{"compound": "Al(C2H5)3(ads) → Al(C2H5)2(ads) + C2H5(ads) on Al3Ta(110) (Al termination, Br precoverage 5.7 nm⁻²)", "system": "1.4 nm² cell", "method": "harmonic transition-state theory on rev-vdW-DF2", "remark": "this method missed its lab check on clean surfaces' barriers; the barrier may be far too high, as the path may not begin at the reactant's lowest pose; the layer rearranges into a higher form than its reference, and a lower one may exist; any barrier to entering the layer is left out; only an estimate, as no saddle converged; may be too fast, as any rise to the separated fragments isn't counted", "common logarithm of the reaction probability per surface collision from the gas phase at 300 °C, layer blocking not included": -0.1}
{"compound": "the reaction HCOOH* → COOH* + H* on Rh(111) precovered with 3.0 PF3 per nm²", "system": "1.01 nm² cell", "method": "harmonic transition-state theory on r2SCAN+rVV10//rev-vdW-DF2", "remark": "the same calculation in rev-vdW-DF2 missed its lab check on clean surfaces' barriers; any barrier to entering the layer is left out; the slab's lower magnetic state isn't used", "common logarithm of the reaction probability per surface collision from the gas phase at 300 °C, layer blocking not included": 0.0}
{"compound": "reaction TiCpCl3* → Ti(cyclo[CCHCHCHCH])Cl3* + H* on Al-terminated γ-TiAl(110) precovered with 7.3 CH3 per nm²", "system": "1.37 nm² cell", "method": "harmonic transition-state theory on rev-vdW-DF2", "remark": "this method missed its lab check on clean surfaces' barriers; the barrier may be too high, as the path starts above the reactants' lowest state; the surface itself rearranges; counts from the reactant's rearranged layer; the top may be too high, as its layer is in a higher form than the reactant's; a lower path, on which other bonds change too, may exist; may be too fast, as any rise to the separated fragments isn't counted", "common logarithm of the reaction probability per surface collision from the gas phase at 300 °C, layer blocking not included": -19.0}
{"compound": "the reaction N2H4* → 2 NH2* on Ru(10-15) precovered with 1.8 (Cp) per nm²", "system": "1.69 nm² cell", "method": "harmonic transition-state theory on RPBE//rev-vdW-DF2", "remark": "any barrier to entering the layer is left out", "common logarithm of the reaction probability per surface collision from the gas phase at 300 °C, layer blocking not included": -0.2}
{"compound": "reaction SiH2Cl2* → SiH2Cl* + Cl* on Si-terminated MnP-type RhSi(011) (axes b < a < c) precovered with 4.4 CH2CHCH2 per nm²", "system": "1.58 nm² cell", "method": "harmonic transition-state theory on RPBE//rev-vdW-DF2", "remark": "the barrier may be too high, as the path starts above the reactants' lowest state; the layer rearranges into a higher form than its reference, and a lower one may exist", "common logarithm of the reaction probability per surface collision from the gas phase at 300 °C, layer blocking not included": -39.0}
{"compound": "decomposition of adsorbed Si3H8 to adsorbed SiH3SiH2SiH2 and adsorbed H on silicon-terminated C54 TiSi2(111) with 15.4 preadsorbed fluorine atoms per square nanometer", "system": "1.36 nm² cell", "method": "harmonic transition-state theory on optB88-vdW//rev-vdW-DF2", "remark": "the same calculation in rev-vdW-DF2 missed its lab check on clean surfaces' barriers; the layer has a lower arrangement that the search missed; the surface itself rearranges; counts from the reactant's rearranged layer; may include a further rebuilding of the surface", "common logarithm of the reaction probability per surface collision from the gas phase at 300 °C, layer blocking not included": -14.0}
{"compound": "splitting of adsorbed SiH2Cl2 into adsorbed SiH2Cl and one Cl adatom on the Si-terminated (112) face of tetragonal WSi2 precovered with chlorine at an areal density of 8.0 atoms/nm²", "system": "1.24 nm² cell", "method": "harmonic transition-state theory on r2SCAN+rVV10//rev-vdW-DF2", "remark": "the same calculation in rev-vdW-DF2 missed its lab check on clean surfaces' barriers; the layer has a lower arrangement that the search missed; the barrier may be too high, as the path starts above the reactants' lowest state; the surface itself rearranges; counts from the reactant's rearranged layer; the top may be too high, as its layer is in a higher form than the reactant's; may include a further rebuilding of the surface", "common logarithm of the reaction probability per surface collision from the gas phase at 300 °C, layer blocking not included": -22.0}
{"compound": "reaction PtCl2(CO)2* → PtCl2(CO)* + CO* on Si-terminated PtSi(011) (axes b < a < c) precovered with 5.7 I per nm²", "system": "1.58 nm² cell", "method": "harmonic transition-state theory on optB88-vdW//rev-vdW-DF2", "remark": "the same calculation in rev-vdW-DF2 missed its lab check on clean surfaces' barriers; the surface itself rearranges; the layer rearranges into a higher form than its reference, and a lower one may exist; getting through the layer probably has a higher barrier; only an estimate, as no saddle converged; may be too fast, as any rise to the separated fragments isn't counted", "common logarithm of the reaction probability per surface collision from the gas phase at 300 °C, layer blocking not included": -9.8}
{"compound": "reaction MoCp2Cl2* → MoCpCl2* + (Cp)* on Mo(110) precovered with 5.7 CH3 per nm²", "system": "1.75 nm² cell", "method": "harmonic transition-state theory on RPBE//rev-vdW-DF2", "remark": "any barrier to entering the layer is left out; no saddle, and the path may rise further; may be too fast, as any rise to the separated fragments isn't counted", "common logarithm of the reaction probability per surface collision from the gas phase at 300 °C, layer blocking not included": -17.6}
{"compound": "dissociation of adsorbed SiH3CH3 into adsorbed SiH2CH3 and H on the C-covered, Si-terminated Mo3Si(110) surface (11.1 C nm⁻²)", "system": "1.35 nm² cell", "method": "harmonic transition-state theory on r2SCAN+rVV10//rev-vdW-DF2", "remark": "the same calculation in rev-vdW-DF2 missed its lab check on clean surfaces' barriers; the layer has a lower arrangement that the search missed; the surface itself rearranges; counts from the reactant's rearranged layer; may include a further rebuilding of the surface; any barrier to entering the layer is left out", "common logarithm of the reaction probability per surface collision from the gas phase at 300 °C, layer blocking not included": -3.2}
{"compound": "the reaction SiH3N(CH3)2* → SiH2N(CH3)2* + H* on Ni-terminated δ-Ni2Si(100) (axes b < a < c) precovered with 13.4 Si per nm²", "system": "1.05 nm² cell", "method": "harmonic transition-state theory on RPBE//rev-vdW-DF2", "remark": "the surface itself rearranges; may be too fast, as any rise to the separated fragments isn't counted", "log10 of the reaction probability per incident gas molecule at 300 °C": -11.5}
{"compound": "CH3CH2OH* → CH3CHOH* + H* on Cp-precovered Ir(111) (1.9 Cp/nm²)", "system": "1.61 nm² cell", "method": "harmonic transition-state theory on optB88-vdW//rev-vdW-DF2", "remark": "the same calculation in rev-vdW-DF2 missed its lab check on clean surfaces' barriers; the layer has a lower arrangement that the search missed; any barrier to entering the layer is left out", "common logarithm of the reaction probability per surface collision from the gas phase at 300 °C, layer blocking not included": -3.3}
{"compound": "dissociation of adsorbed SiHCl3 into adsorbed SiHCl2 and Cl on the F-covered, Si-terminated NbSi2(10-12) surface (16.3 F nm⁻²)", "system": "1.53 nm² cell", "method": "harmonic transition-state theory on RPBE//rev-vdW-DF2", "remark": "the layer has a lower arrangement that the search missed; the barrier may be too high, as the path starts above the reactants' lowest state; the surface itself rearranges; the layer rearranges into a higher form than its reference, and a lower one may exist; may include a further rebuilding of the surface", "common logarithm of the reaction probability per surface collision from the gas phase at 300 °C, layer blocking not included": -55.5}
{"compound": "Ta(CH3)3Cl2(ads) → Ta(CH3)2Cl2(ads) + CH3(ads) on TaSi2(10-12) (Si termination, Ta precoverage 17.7 nm⁻²)", "system": "1.53 nm² cell", "method": "harmonic transition-state theory on RPBE//rev-vdW-DF2", "remark": "the layer has a lower arrangement that the search missed; the surface itself rearranges; the saddle is mainly another motion than the bond's breaking; may be too fast, as any rise to the separated fragments isn't counted", "log10 of the reaction probability per incident gas molecule at 300 °C": 0.0}
{"compound": "dissociation of adsorbed Si2H6 into adsorbed SiH3SiH2 and adsorbed H on the Si-terminated (111) surface of CoSi2 precovered with 2.7 cyclopentadienyl (Cp) per nm²", "system": "1.49 nm² cell", "method": "harmonic transition-state theory on RPBE//rev-vdW-DF2", "remark": "the barrier may be far too high, as the path may not begin at the reactant's lowest pose; the layer rearranges into a higher form than its reference, and a lower one may exist; the search may have missed a lower arrangement of the layer; DFT didn't follow the whole path", "common logarithm of the reaction probability per surface collision from the gas phase at 300 °C, layer blocking not included": -11.4}
{"compound": "the reaction SiCl4* → SiCl3* + Cl* on Si-terminated tetragonal MoSi2(112) precovered with 6.5 Br per nm²", "system": "1.24 nm² cell", "method": "harmonic transition-state theory on RPBE//rev-vdW-DF2", "remark": "the layer has a lower arrangement that the search missed; the surface itself rearranges; the layer rearranges into a higher form than its reference, and a lower one may exist; may be too fast, as any rise to the separated fragments isn't counted", "common logarithm of the reaction probability per surface collision from the gas phase at 300 °C, layer blocking not included": -35.7}
{"compound": "the reaction AlH(CH3)2* → Al(CH3)2* + H* on Al/Ir-terminated IrAl(110) precovered with 2.9 PF3 per nm²", "system": "1.02 nm² cell", "method": "harmonic transition-state theory on r2SCAN+rVV10//rev-vdW-DF2", "remark": "the same calculation in rev-vdW-DF2 missed its lab check on clean surfaces' barriers; no saddle, as the path falls straight to the products", "common logarithm of the reaction probability per surface collision from the gas phase at 300 °C, layer blocking not included": 0.0}
{"compound": "SiCl4(ad) → SiCl3(ad) + Cl(ad) on Co/Si-terminated CoSi(100) precovered with 13.7 × 10¹⁴ Si atoms/cm²", "system": "1.17 nm² cell", "method": "harmonic transition-state theory on RPBE//rev-vdW-DF2", "remark": "the saddle is mainly another motion than the bond's breaking; may be too fast, as any rise to the separated fragments isn't counted", "log10 of the reaction probability per incident gas molecule at 300 °C": -14.0}
{"compound": "reaction Ni(iPr-amd)2* → Ni(CH3CH(CH3)NC(CH2)NCH(CH3)CH3)(iPr-amd)* + H* on Ni/Si-terminated NiSi(111) precovered with 1.3 N(CH3)2 per nm²", "system": "1.54 nm² cell, iPr-amd: N,N'-diisopropylacetamidinate", "method": "harmonic transition-state theory on rev-vdW-DF2", "remark": "this method missed its lab check on clean surfaces' barriers; may be too fast, as any rise to the separated fragments isn't counted", "common logarithm of the reaction probability per surface collision from the gas phase at 300 °C, layer blocking not included": 0.0}
{"compound": "RuH2(PF3)4* → RuH(PF3)4* + H* on the Al-terminated RuAl(100) surface with 4.3 C2H5/nm² preadsorbed", "system": "1.61 nm² cell", "method": "harmonic transition-state theory on RPBE//rev-vdW-DF2", "remark": "the program warned about an electronic state; may be too fast, as any rise to the separated fragments isn't counted", "common logarithm of the reaction probability per surface collision from the gas phase at 300 °C, layer blocking not included": -34.4}